Computed values

formula	space group	theory	remark	ZrRhAs–ZrRhP mixing energy (F-43m endmembers as reference) [meV atom⁻¹]
tetragonal Rh2Zr2AsP	P-4m2, tetragonal	LDA	-	4.185
Zr4Rh4As3P	P-43m	HSE06	doubtful: it includes the strain energy of another functional's geometry	3.612